Simulation summary

| Crystal | Space group | Case | Method | Remark | Result |
|---|---|---|---|---|---|
| gas-phase ligand exchange between AlF3 and SiH2Cl2 to form AlClF2 and SiH2ClF | - | - | transition-state theory with Eckart tunneling on CCSD(T)//ωB97X-D3(BJ) | not checked against measurements; overstated, as the saddle lies below the reactants | log10 of the rate constant in cm³ molecule⁻¹ s⁻¹ (100 °C, high-pressure limit) -13.4; log10 of the rate constant in cm³ molecule⁻¹ s⁻¹ (200 °C, high-pressure limit) -13.6; log10 of the rate constant in cm³ molecule⁻¹ s⁻¹ (300 °C, high-pressure limit) -13.7; log10 of the rate constant in cm³ molecule⁻¹ s⁻¹ (400 °C, high-pressure limit) -13.7 |
| bare Ru(0001) | - | F atom (bonded to C; F-C 1.35 Å; one of 2 alike) of intact adsorbed hexafluorobutadiene, coverage 0.99 per nm² | PBEsol ΔSCF on r2SCAN+rVV10 geometries | its lab check passed, but had no case like this | core-level F 1s binding energy (from the Fermi level, calibrated to one measured line) 685.99 eV |
| Se on Zr's site in free-standing monolayer 1T-ZrSe2 | - | - | rev-vdW-DF2 | depends on the cell's size; not checked against measurements | formation energy when neutral (from solid Se and hcp Zr) 4.77 eV; formation energy when neutral (Zr-rich) 6.72 eV; formation energy when neutral (Se-rich) 0.88 eV |
| anatase TiO2 with 3 Hf for Ti in 8 formula units | - | one quasi-random cell, stress-free, space group P2, the ideal anatase cell's axes a ≤ b | r2SCAN+rVV10 | not checked against measurements; includes local shifts around the defects | mean polar displacement of Ti along a 0.005 Å; mean polar displacement of Ti along b 0.005 Å; mean polar displacement of Ti along c 0.000 Å; ionic polarization from formal charges 0.6 μC/cm² |
| hydroxylated α-cristobalite SiO2(101) (4.9 OH/nm², single silanols) | - | etch step (*O)2TiF2 + HCl(g) → (*O)TiClF2 + *OH (HCl breaking the Ti-O back bond; once the site has reacted with 1 HF; Ti in place of the reacting Si atom; the site also has a dative bond to *OH), 1.63 nm² cell | rev-vdW-DF2//r2SCAN+rVV10 | not checked against measurements | adsorption energy before reaction (negative if bound) -0.31 eV; reaction energy (from the separated reactants to the product) -0.04 eV |
| one Rh atom on free-standing pristine monolayer h-BN, at 4% biaxial tension | - | - | HSE06+rVV10 on r2SCAN+rVV10 geometries | the same calculation in r2SCAN+rVV10 missed its lab check | binding energy (at its deepest site, against the free atom, positive if bound) 1.24 eV; energy relative to the free atom (at the transition state for passing through) 3.95 eV |
| cubic Cu | Fm-3m, cubic | decohesion at a (111) layer of tellurium atoms substituting for copper, 4.52 Te per nm² or 1 per 4 primitive cells of the plane, neutral cell, cut between atomic planes 2.06 Å apart | r2SCAN+rVV10 on r2SCAN geometries | not checked against measurements | change in the rigid work of separation per Te atom (from the pure crystal's) -1.94 eV; peak traction (in rigid separation, estimated at r2SCAN's peak opening) 14.6 GPa; relative change in the peak traction (from the pure crystal's, estimated at r2SCAN's peak opening) -39.2 % |
| gas-phase dissociative ionization e⁻ + Co(tmeda) → Co⁺ + tmeda + 2 e⁻ | - | tmeda: tetramethylethylenediamine | r2SCAN-D4//ωB97X-D3(BJ) | not checked against measurements; a ground state's spin is unsure | thermochemical threshold energy at 0 K 9.16 eV |
| β-Si3N4 | - | C–C complex (C_Si–C_Si), charge +1, spin 1/2, about Cs symmetry, nucleus: C with 4 N at 1.46 to 1.53 Å, part of the defect, 1.46 Å from the atom with the most spin | DD-PBE0 on HSE06 geometries | - | isotropic ¹³C hyperfine coupling a -30.8 MHz; axial ¹³C hyperfine coupling b (A∥ = a + 2b) 2.06 MHz; net spin on the atom (in its Voronoi cell) -0.011 electrons |
| HNEt2 adsorbed on amorphous HfO2 with 6.7 OH per nm² | - | coverage 0.84 per nm², intact | r2SCAN+rVV10 | one small patch, and a learned potential made the glass | deformation energy of the surface 0.28 eV; deformation energy of the adsorbate 0.09 eV; interaction energy of the deformed adsorbate and surface -1.79 eV; nonlocal dispersion term of the adsorption energy -0.54 eV |
| diamond cubic Si | Fd-3m | Te on Si's site next to a vacancy of Si, in the lowest form on its migration path | HSE06 hybrid DFT | the same calculation in r2SCAN missed its lab check | lowest principal value of the elastic dipole (positive if it expands the crystal) (charge 0) -4.6 eV; middle principal value of the elastic dipole (positive if it expands the crystal) (charge 0) -4.6 eV; highest principal value of the elastic dipole (positive if it expands the crystal) (charge 0) 1.7 eV |
| am-InGaZnO4 | - | O atom (of a hydroxyl; neighbours Zn at 1.94 Å (which has 4 O), In at 2.14 Å (6 O), Zn at 2.14 Å (5 O); H at 0.986 Å; 0.99 Å from the defect) at interstitial H (charge +1; as a hydroxyl; nearest metals In at 2.4 Å, Zn at 2.5 Å, Zn at 2.6 Å, In at 2.6 Å and Ga at 2.7 Å) | r2SCAN meta-GGA | not checked against measurements; a learned potential made the glass; without the cell's charged background, about 0.2 eV higher per unit of positive charge; with the core hole its sign may differ | initial-state O 1s binding-energy shift (relative to its element's mean in the defect-free film) 1.05 eV; initial-state O 1s binding-energy shift (relative to the same atom without the defect) 1.77 eV |